DFT results

r2SCAN+rVV10 predicts that a slab model of the tetragonal Hf0.5Zr0.5O2 (100) surface (P42/nmc, free-standing, 8 cation layers) (indexed on a 3.6 × 3.6 × 5.2 Å cell, Hf and Zr in alternate planes, with 1 NH3 taken up on each face per 37 Å² cell) (remark: not checked against measurements; the bare film is only metastable; it may have no barrier to the lower form; sensitive to the arrangement of H; only metastable) has a change in ionisation energy from the bare film (from the bulk band edge, mean of both faces) of -0.89 eV.